When InGaAl2O6 (space group No. 146) ((0001)-plane biaxial strain: +2.4%) is calculated with GW (G0W0 from PBE), the calculated electronic band gap is 4.34 eV.
When rutile ZnF2 (space group P42/mnm) (-0.8% uniaxial strain along [100]) is calculated with HSE06@PBE, the calculated electronic band gap is 6.06 eV. Experiment gives unstrained ZnF2 (P42/mnm) a band gap of 7.0 eV.